Computed values

optB88-vdW//PBE0-D3(BJ) gives the gas-phase reaction [CH3][N]1[SiH]2[N]([CH3])[C]12[CH3] → [CH3][N]1[Si]2[N]([CH3])[C]12[CH3] + H (remark: not checked against measurements) a reaction enthalpy at 298 K of 297.9 kJ mol⁻¹.
CCSD(T)//PBE0-D3(BJ) predicts that the gas-phase reaction In(iBu)Cl2 → InHCl2 + Me2C=CH2 (remark: not checked against measurements) has a reaction enthalpy at 298 K of 105.3 kJ mol⁻¹.
RPBE//PBE0-D3(BJ) predicts that the gas-phase reaction cyclo[C(O)CH2CHCHCHCHCHCH] → cyclo[C(O)CH2CHCHCHCHCCH] + H (remark: not checked against measurements; a species has a lower, rearranged form) has a reaction enthalpy at 298 K of 372.8 kJ mol⁻¹.
rev-vdW-DF2//PBE0-D3(BJ) gives the gas-phase reaction SiH3N(C(CH3)(NCH(CH3)2))(CH(CH3)2) → SiH3N(C(CH3)(NCHCH3))(CH(CH3)2) + CH3 (remark: not checked against measurements) a reaction enthalpy at 298 K of 295.3 kJ mol⁻¹.
r2SCAN-D4//ωB97X-D3(BJ) predicts that the gas-phase oxidative addition MoCp2 + NH3 → MoH(NH2)Cp2 (remark: the same calculation in ωB97M-V missed its lab check on transition metals' reaction enthalpies) has an enthalpy of reaction at 298 K of -52.8 kJ mol⁻¹.
PBE0-D3(BJ) predicts that the gas-phase reaction C6H6 → cyclo[CCHCHCHCHCH] + H has a reaction enthalpy at 298 K of 457.0 kJ mol⁻¹ and a ΔS at 298 K and 1 bar of 135 J/(mol K).
PBE0-D3(BJ) gives the gas-phase reaction AsH2(tBu) + NH3 → AsH2(NH2) + isobutane (remark: not checked against measurements) a reaction enthalpy at 298 K of 15.8 kJ mol⁻¹ and a reaction entropy change at 298 K, 1 bar of 18 J/(mol K).
RPBE//PBE0-D3(BJ) predicts that the gas-phase reaction Mo(CH2CHCH2)Cp(CO)2 → Mo(CH2CHCH2)(CO)2 + Cp (remark: not checked against measurements; a ground state's spin is unsure) has a reaction enthalpy at 298 K of 381.9 kJ mol⁻¹.